First-principles data

[r²SCAN] amorphous In-Ga-Zn oxide (In:Ga:Zn = 3:1:2), Zn atom (bonded to 3 O and 1 H; to 4 O without the defect; 1.92 Å from the defect) at an O vacancy holding two H (charge +2; as one H on metal and a hydroxyl; the missing O was bonded to 1 In, 1 Ga and 2 Zn; nearest metals Zn at 1.7 Å, Ga at 2.0 Å, Zn at 2.1 Å, In at 3.0 Å and Ga at 3.4 Å) (remark: such values missed their lab check; a learned potential made the glass; includes a lasting rearrangement of the glass): quadrupole coupling C_Q of ⁶⁷Zn = 26.5 MHz, field-gradient asymmetry η = 0.55
[r²SCAN] amorphous InGaZnO4 cooled from the melt at 3 K/ps, Zn atom (bonded to 4 O; 3.71 Å from the defect) at an O vacancy (charge 0; the missing O was bonded to 3 In and 1 Zn; nearest metals In at 1.4 Å, In at 2.0 Å, In at 2.7 Å, Zn at 2.7 Å and Ga at 3.1 Å) (remark: such values missed their lab check; a learned potential made the glass; it may ionize in a larger cell): quadrupole coupling C_Q of ⁶⁷Zn = 17.1 MHz, field-gradient asymmetry η = 0.86